Calculated properties

| compound | symmetry | method | result |
|---|---|---|---|
| AlGa2In3Sb6 | No. 156 | PET-OMat-S+D3(BJ) (machine-learned potential) | G_VRH 20.14 GPa; modulus of elasticity (Hill average) 52.46 GPa; C11 72.13 GPa; C12 34.04 GPa; C13 24.34 GPa; C33 89.10 GPa |
| GaAlS3 | Cm | SevenNet-0+D3(BJ) (machine-learned potential) | G_VRH 30.53 GPa; modulus of elasticity (Hill average) 80.76 GPa; Poisson's ratio from the Hill-averaged bulk and shear moduli 0.323; polycrystalline P-wave velocity 5.844 km s⁻¹; S-wave velocity of the polycrystalline material 2.991 km s⁻¹; Debye temperature from elastic constants 375.4 K |